{"compound": "monoclinic HfO₂(001) (aminated, bridging NH₂: 3.8 nm⁻², bridging OH: 3.8 nm⁻²)", "system": "reaction O-H* + HfCl4 → O-HfCl3* + HCl at a full inhibitor layer of butanethiol (bound by BuSH + NH2* → C4H9S* + NH3; 3.8 per nm²), less one molecule per cell,, surface cell area 1.06 nm², p = 10 Pa", "method": "transition-state theory on r²SCAN+rVV10", "remark": "not checked against measurements; no saddle was found; the products lie above the transition state; the slab has a lower form; with estimated vibrations", "log10 of the net rate per site in s⁻¹, ignoring competing reactions (150 °C)": -6.0, "log10 of the net rate per site in s⁻¹, ignoring competing reactions (250 °C)": -1.6, "log10 of the net rate per site in s⁻¹, ignoring competing reactions (350 °C)": 1.3}
{"compound": "Si(100)-(2×1), with one NH2 and one H on each dimer, and every NH2 on the same side of the row", "system": "reaction N-H* + RuO4 → N-RuO3(OH)*, 1.18 nm² cell, gas at 10 Pa", "method": "transition-state theory on HSE06-D3(BJ)//r²SCAN+rVV10", "remark": "r2SCAN+rVV10 missed its lab check on sticking probabilities; a lower, reacted state exists; an electron probably moves on adsorption; its electronic state is in doubt; the product can fall back, so it assumes a further step that takes 1 s; with estimated vibrations", "log10 of the net rate per site in s⁻¹, ignoring competing reactions (150 °C)": -16.4, "log10 of the net rate per site in s⁻¹, ignoring competing reactions (250 °C)": -15.8, "log10 of the net rate per site in s⁻¹, ignoring competing reactions (350 °C)": -15.4, "log10 of the net rate per site in s⁻¹, ignoring competing reactions (450 °C)": -15.1}
{"compound": "bare W(110)", "system": "reaction [C6H5FN]* + MoCl5 → Cl* + [C6H5FN]MoCl4* at a full inhibitor layer of FC6H4NH2 (bound by FC6H4NH2 → C6H5NF* + ½ H2; 2.7 per nm²), 1.48 nm² cell, gas at 10 Pa", "method": "transition-state theory on r²SCAN+rVV10", "remark": "not checked against measurements; each molecule is taken to wait as the bound ion; from a constrained structure, not a true saddle; the adsorbed precursor is ionized, so this holds only at about one per cell; the product can fall back, so it assumes a further step that takes 1 s; with estimated vibrations", "log10 of the net rate per site in s⁻¹, ignoring competing reactions (250 °C)": 0.6, "log10 of the net rate per site in s⁻¹, ignoring competing reactions (400 °C)": -0.3, "log10 of the net rate per site in s⁻¹, ignoring competing reactions (550 °C)": -2.8}
{"compound": "amorphous WO3 with 4.1 OH per nm² (a model of tungsten's native oxide)", "system": "reaction C2H5O* + H2 → EtOH + H* at a full inhibitor layer of ethanol (bound by EtOH + OH* → C2H5O* + H2O; 3.4 per nm²), 1.46 nm² cell, gas at 10 Pa", "method": "transition-state theory on HSE06-D3(BJ)//r²SCAN+rVV10", "remark": "r2SCAN+rVV10 missed its lab check on layers' densities and losses; one patch of a glass that a learned potential made; the loss may only thin the layer", "log10 of the net rate per site in s⁻¹, ignoring competing reactions (150 °C)": -20.6, "log10 of the net rate per site in s⁻¹, ignoring competing reactions (250 °C)": -16.2, "log10 of the net rate per site in s⁻¹, ignoring competing reactions (350 °C)": -13.2, "log10 of the net rate per site in s⁻¹, ignoring competing reactions (450 °C)": -11.0}
{"compound": "non-crystalline SiO₂ with 4.1 surface OH groups per square nanometer", "system": "reaction O-H* + HfCl4 → O-HfCl3* + HCl at a full inhibitor layer of octylphosphonic acid (bound by OctPO3H2 + OH* → PC8H18O3* + H2O; 4.1 per nm²), less one molecule per cell,, surface cell area 1.45 nm², p = 10 Pa", "method": "transition-state theory on r²SCAN+rVV10", "remark": "not checked against measurements; from a constrained structure, not a true saddle; one patch of a glass that a learned potential made; the reference layer relaxed to a lower form; the slab has a lower form; the top may be a constrained point on the way into the layer; with estimated vibrations", "log10 of the net rate per site in s⁻¹, ignoring competing reactions (150 °C)": 2.0, "log10 of the net rate per site in s⁻¹, ignoring competing reactions (250 °C)": 1.5, "log10 of the net rate per site in s⁻¹, ignoring competing reactions (350 °C)": 1.2}
{"compound": "clean Cu(111)", "system": "reaction [C8H18O3P]* + Ru(tmm)(CO)3 → [C8H18O3P]Ru(tmm)(CO)2* + CO (Ru(tmm)(CO)3 = tricarbonyl(trimethylenemethane)ruthenium) at a full inhibitor layer of octylphosphonic acid (bound by OctPO3H2 → PC8H18O3* + ½ H2; 5.4 per nm²), surface cell area 1.48 nm², p = 10 Pa", "method": "transition-state theory on rev-vdW-DF2//r²SCAN+rVV10", "remark": "not checked against measurements; an inhibitor lifts off the surface, over an unknown barrier; from a constrained structure, not a true saddle; the final products' energy is unknown; with estimated vibrations", "log10 of the net rate per site in s⁻¹, ignoring competing reactions (150 °C)": -76.3, "log10 of the net rate per site in s⁻¹, ignoring competing reactions (250 °C)": -61.9, "log10 of the net rate per site in s⁻¹, ignoring competing reactions (350 °C)": -52.1}
{"compound": "bare TiN(100)", "system": "reaction [C2H6N]* + Ru(cymene)(chd) → [C2H6N]Ru(cymene)* + chd (Ru(cymene)(chd) = (1,3-cyclohexadiene)(p-cymene)ruthenium) at a full inhibitor layer of bis(dimethylamino)dimethylsilane (bound by SiMe2(NMe2)2 → SiC4H12N* + C2H6N*; 1.1 per nm²), less one molecule per cell,, 1.78 nm² cell, gas at 10 Pa", "method": "transition-state theory on optB88-vdW//r²SCAN+rVV10", "remark": "not checked against measurements; from a constrained structure, not a true saddle; its electronic state is in doubt; the final products' energy is unknown; with estimated vibrations", "log10 of the net rate per site in s⁻¹, ignoring competing reactions (150 °C)": -33.6, "log10 of the net rate per site in s⁻¹, ignoring competing reactions (250 °C)": -26.4, "log10 of the net rate per site in s⁻¹, ignoring competing reactions (350 °C)": -22.5}
{"compound": "NH₂/NH-terminated amorphous Si₃N₄ (4.3 NH₂/nm², 4.3 NH/nm²)", "system": "reaction [C8H17O3P]H* + HfCp(NMe2)3 → [C8H17O3P]Hf(C5H5)(NMe2)2* + HNMe2 (HfCp(NMe2)3 = (cyclopentadienyl)tris(dimethylamido)hafnium) at a full inhibitor layer of octylphosphonic acid (bound by OctPO3H2 + NH2* → PC8H18O3* + NH3; 4.3 per nm²), surface cell area 1.16 nm², p = 10 Pa", "method": "transition-state theory on HSE06-D3(BJ)//r²SCAN+rVV10", "remark": "not checked against measurements; from a constrained structure, not a true saddle; its edge-sharing tetrahedra may be unusually reactive; one patch of a glass that a learned potential made; the final products' energy is unknown; the slab has a lower form; with estimated vibrations", "log10 of the net rate per site in s⁻¹, ignoring competing reactions (150 °C)": -66.7, "log10 of the net rate per site in s⁻¹, ignoring competing reactions (250 °C)": -54.8, "log10 of the net rate per site in s⁻¹, ignoring competing reactions (350 °C)": -46.6}
{"compound": "AlN(0001) with every outermost Al atom capped by NH₂ or NH₃ in a 3:1 ratio, after MoOF₄ reacts at N-H* to give N-MoOF₃* and HF", "system": "reaction MoOF3* + H2 → MoHOF2* + HF, surface cell area 1.00 nm², p = 10 Pa", "method": "transition-state theory on r²SCAN+rVV10", "remark": "not checked against measurements; the polar slab has an unscreened field; the precursor's own reaction is doubtful; the reference surface relaxed to a lower form", "log10 of the net rate per site in s⁻¹, ignoring competing reactions (150 °C)": -14.2, "log10 of the net rate per site in s⁻¹, ignoring competing reactions (250 °C)": -10.7, "log10 of the net rate per site in s⁻¹, ignoring competing reactions (350 °C)": -8.6, "log10 of the net rate per site in s⁻¹, ignoring competing reactions (450 °C)": -7.0}
{"compound": "hydroxylated hexagonal La2O3(0001), with 10.0 OH per nm²", "system": "reaction [C6H6N]* + HfCl4 → Cl* + [C6H6N]HfCl3 at a full inhibitor layer of aniline (bound by aniline + OH* → C6H6N* + H2O; 3.3 per nm²), less one molecule per cell,, 1.20 nm² cell, gas at 10 Pa", "method": "transition-state theory on r²SCAN+rVV10", "remark": "not checked against measurements; from a constrained structure, not a true saddle; in the adsorbed product the ligand only bridges to the surface; the constraint may raise the top; the products lie above the transition state; the slab has a lower form; the surface has many forms, and lower ones may exist; with estimated vibrations", "log10 of the net rate per site in s⁻¹, ignoring competing reactions (150 °C)": 4.1, "log10 of the net rate per site in s⁻¹, ignoring competing reactions (250 °C)": 4.1, "log10 of the net rate per site in s⁻¹, ignoring competing reactions (350 °C)": 4.1}
{"compound": "bare Ru(0001)", "system": "reaction [C5H8N]* + Hf(NMe2)4 → NMe2* + [C5H8N]Hf(NMe2)3* (Hf(NMe2)4 = tetrakis(dimethylamido)hafnium) at a full inhibitor layer of pentanenitrile (bound by BuCN → C5H8N* + ½ H2; 2.5 per nm²), 1.57 nm² cell, gas at 10 Pa", "method": "transition-state theory on r²SCAN+rVV10", "remark": "not checked against measurements; a structure isn't fully relaxed; from a constrained structure, not a true saddle; the final products' energy is unknown; with estimated vibrations", "log10 of the net rate per site in s⁻¹, ignoring competing reactions (150 °C)": -19.8, "log10 of the net rate per site in s⁻¹, ignoring competing reactions (250 °C)": -17.3, "log10 of the net rate per site in s⁻¹, ignoring competing reactions (350 °C)": -15.6}
{"compound": "Mo(110) surface covered by half a monolayer of oxygen on triply coordinated sites in a (2×1) pattern", "system": "reaction HfCp(NMe2)3 → C11H22HfN3* + H* (by C-H scission, on the surface's metal atoms; HfCp(NMe2)3 = (cyclopentadienyl)tris(dimethylamido)hafnium), surface cell area 1.12 nm², p = 10 Pa", "method": "transition-state theory on optB88-vdW//r²SCAN+rVV10", "remark": "r2SCAN+rVV10 missed its lab check on sticking probabilities; a lower path may exist; assumes that the H is carried off; crowded by its periodic images; other bonds change too; with estimated vibrations", "log10 of the net rate per site in s⁻¹, ignoring competing reactions (150 °C)": 4.1, "log10 of the net rate per site in s⁻¹, ignoring competing reactions (250 °C)": 4.1, "log10 of the net rate per site in s⁻¹, ignoring competing reactions (350 °C)": 3.7, "log10 of the net rate per site in s⁻¹, ignoring competing reactions (450 °C)": 2.9}
{"compound": "θ-TaN(0001) with a complete NH layer occupying the sites of the next N layer", "system": "reaction N-H* + Hf(NMe2)4 → N-Hf(NMe2)3* + HNMe2 (Hf(NMe2)4 = tetrakis(dimethylamido)hafnium), surface cell area 0.89 nm², p = 10 Pa", "method": "transition-state theory on rev-vdW-DF2//r²SCAN+rVV10", "remark": "this method missed its lab check on sticking probabilities; a structure isn't fully relaxed; crowded by its periodic images; its electronic state is in doubt", "log10 of the net rate per site in s⁻¹, ignoring competing reactions (150 °C)": -8.6, "log10 of the net rate per site in s⁻¹, ignoring competing reactions (250 °C)": -8.4, "log10 of the net rate per site in s⁻¹, ignoring competing reactions (350 °C)": -8.2, "log10 of the net rate per site in s⁻¹, ignoring competing reactions (450 °C)": -8.0}
{"compound": "hydroxylated monoclinic ZrO₂ (-111) surface with a bridging OH density of 4.5 nm⁻²", "system": "reaction [C4H9S]* + Zr(NMe2)4 → NMe2* + [C4H9S]Zr(NMe2)3 (Zr(NMe2)4 = tetrakis(dimethylamido)zirconium) at a full inhibitor layer of butanethiol (bound by BuSH + OH* → C4H9S* + H2O; 3.0 per nm²), less one molecule per cell,, surface cell area 1.33 nm², p = 10 Pa", "method": "transition-state theory on HSE06-D3(BJ)//r²SCAN+rVV10", "remark": "not checked against measurements; no saddle was found; the adsorbed product is only the whole precursor, with a bridging ligand; the products lie above the transition state; with estimated vibrations", "log10 of the net rate per site in s⁻¹, ignoring competing reactions (150 °C)": -3.4, "log10 of the net rate per site in s⁻¹, ignoring competing reactions (250 °C)": -2.1, "log10 of the net rate per site in s⁻¹, ignoring competing reactions (350 °C)": -1.2}
{"compound": "clean Co(0001)", "system": "reaction HfCl4 → HfCl3* + Cl* at a full inhibitor layer of trimethoxy(propyl)silane (bound by Si(nPr)(OMe)3 → SiC6H15O3* + ½ H2; 1.4 per nm²), less one molecule per cell,, surface cell area 1.47 nm², p = 10 Pa", "method": "transition-state theory on optB88-vdW//r²SCAN+rVV10", "remark": "not checked against measurements; from a constrained structure, not a true saddle; the product can fall back, so it assumes a further step that takes 1 s; with estimated vibrations", "log10 of the net rate per site in s⁻¹, ignoring competing reactions (150 °C)": -0.9, "log10 of the net rate per site in s⁻¹, ignoring competing reactions (250 °C)": -0.5, "log10 of the net rate per site in s⁻¹, ignoring competing reactions (350 °C)": -0.2}
{"compound": "clean Rh(111)", "system": "reaction MoCl5 → MoCl4* + Cl* at a full inhibitor layer of (dimethylamino)trimethylsilane (bound by SiMe3(NMe2) → SiC5H14N* + ½ H2; 2.0 per nm²), surface cell area 0.99 nm², p = 10 Pa", "method": "transition-state theory on optB88-vdW//r²SCAN+rVV10", "remark": "not checked against measurements; an unconfirmed saddle; its electronic state is in doubt; r2SCAN+rVV10's magnetism here may be an artefact; the inhibitors move aside, over an unknown barrier; the product can fall back, so it assumes a further step that takes 1 s; with estimated vibrations", "log10 of the net rate per site in s⁻¹, ignoring competing reactions (250 °C)": -3.9, "log10 of the net rate per site in s⁻¹, ignoring competing reactions (400 °C)": -2.9, "log10 of the net rate per site in s⁻¹, ignoring competing reactions (550 °C)": -2.3}
{"compound": "amorphous Al2O3 with 7.2 OH per nm²", "system": "reaction SiMe2(NMe2)2 → SiMe2(NMe2)* + NMe2* (with one of the surface's OH pulled off it and onto the Si in the product's settled form, so that the unit has no bond to the surface; SiMe2(NMe2)2 = bis(dimethylamino)dimethylsilane), 1.11 nm² cell, gas at 10 Pa", "method": "transition-state theory on r²SCAN+rVV10", "remark": "this method missed its lab check on sticking probabilities; a product has no bond to the surface, and might desorb; one patch of a glass that a learned potential made; other bonds change too; the product can fall back, so it assumes a further step that takes 1 s; the saddle covers only part of the step; the slab has a lower form; with estimated vibrations", "log10 of the net rate per site in s⁻¹, ignoring competing reactions (150 °C)": -9.4, "log10 of the net rate per site in s⁻¹, ignoring competing reactions (250 °C)": -8.7, "log10 of the net rate per site in s⁻¹, ignoring competing reactions (350 °C)": -8.1, "log10 of the net rate per site in s⁻¹, ignoring competing reactions (450 °C)": -8.6}
{"compound": "amorphous MoO3 with 4.1 OH per nm² (a model of molybdenum's native oxide)", "system": "reaction O-H* + HfCl4 → O-HfCl3* + HCl at a full inhibitor layer of ethanol (bound by EtOH + OH* → C2H5O* + H2O; 3.4 per nm²), 1.46 nm² cell, gas at 10 Pa", "method": "transition-state theory on HSE06-D3(BJ)//r²SCAN+rVV10", "remark": "not checked against measurements; a structure isn't fully relaxed; from a constrained structure, not a true saddle; one patch of a glass that a learned potential made; the separated products may be too high; with estimated vibrations", "log10 of the net rate per site in s⁻¹, ignoring competing reactions (150 °C)": -4.6, "log10 of the net rate per site in s⁻¹, ignoring competing reactions (250 °C)": -0.6, "log10 of the net rate per site in s⁻¹, ignoring competing reactions (350 °C)": 1.6}